| formula | symmetry | theory | remark | energy of mixing from GaInAsSb and GaInPSb in the P3m1 structure [meV/atom] |
|---|---|---|---|---|
| ordered Ga0.5In0.5As0.125P0.375Sb0.5 | P3m1 | DFT-PBE | - | 0.274 |
| Ga4In4As3PSb4 | P3m1 | DFT (LDA) | doubtful: it includes the strain energy of another functional's geometry | 0.078 |